PBEsol predicts that NiZn3O4 [Cmmm] (remark: not the ground state) has a transverse sound velocity vt of the polycrystalline aggregate of 3.152 km/s and a Debye temperature from elastic constants of 497.5 K. MACE-MPA-0 (machine-learned potential) predicts that Ti4W4Co4NiPt3 [Immm] has a transverse sound velocity vt of the polycrystalline aggregate of 2.583 km/s and a Debye temperature from elastic constants of 357.0 K. PBEsol gives Al2In2PSb3 [Cmm2] a transverse sound velocity vt of the polycrystalline aggregate of 2.350 km/s and a Debye temperature from elastic constants of 253.0 K. SevenNet-l3i5 (machine-learned potential) gives Pd2RbCs3H8 [P-4] a transverse sound velocity vt of the polycrystalline aggregate of 1.032 km/s and a Debye temperature from elastic constants of 118.2 K. SevenNet-0 (machine-learned potential) gives Sn2Cu4Hf4Si2As3P [Fmm2] a transverse sound velocity vt of the polycrystalline aggregate of 1.901 km/s and a Debye temperature from elastic constants of 248.5 K. PET-OMat-S (machine-learned potential) gives ordered Sc2Te0.75Se0.25 [Amm2] a transverse sound velocity vt of the polycrystalline aggregate of 2.631 km/s and a Debye temperature from elastic constants of 311.1 K. HISS gives MnCuIn2 [P4/mmm] (remark: doubtful: it relaxed to a cell whose proportions differ from the given one's by over 8%) a transverse sound velocity vt of the polycrystalline aggregate of 1.375 km/s and a Debye temperature from elastic constants of 173.7 K. MACE-MPA-0 (machine-learned potential) predicts that Bi3In3Te5Se [Cm] has a transverse sound velocity vt of the polycrystalline aggregate of 1.311 km/s and a Debye temperature from elastic constants of 133.6 K. PET-MAD-S 1.6 (machine-learned potential) predicts that Rh4Zr4Sb3As [P-43m] has a transverse sound velocity vt of the polycrystalline aggregate of 2.710 km/s and a Debye temperature from elastic constants of 330.6 K. SevenNet-l3i5 (machine-learned potential) gives Sn7GeSi6C2 [Pm] a transverse sound velocity vt of the polycrystalline aggregate of 2.220 km/s and a Debye temperature from elastic constants of 255.8 K. MACE-MPA-0 (machine-learned potential) gives GeCr2VSe2S4 [P1] a transverse sound velocity vt of the polycrystalline aggregate of 2.693 km/s and a Debye temperature from elastic constants of 335.2 K. PET-OMAD-S (machine-learned potential) predicts that Cd4CaSr3P6 [Cm] has a transverse sound velocity vt of the polycrystalline aggregate of 2.629 km/s and a Debye temperature from elastic constants of 304.9 K. SevenNet-l3i5 (machine-learned potential) predicts that Co4Fe2MnTaAs4 [Pm] has a transverse sound velocity vt of the polycrystalline aggregate of 2.322 km/s and a Debye temperature from elastic constants of 331.6 K. PET-OMat-S (machine-learned potential) predicts that CuNi2Ru2Fe [C2] (remark: not the ground state) has a transverse sound velocity vt of the polycrystalline aggregate of 2.861 km/s and a Debye temperature from elastic constants of 413.1 K. MACE-MPA-0 (machine-learned potential) predicts that Hf4Zr2VSb2 [Amm2] has a transverse sound velocity vt of the polycrystalline aggregate of 2.142 km/s and a Debye temperature from elastic constants of 257.0 K. SevenNet-l3i5 (machine-learned potential) predicts that YLaSr2O8 [Cm] has a transverse sound velocity vt of the polycrystalline aggregate of 2.356 km/s and a Debye temperature from elastic constants of 311.5 K.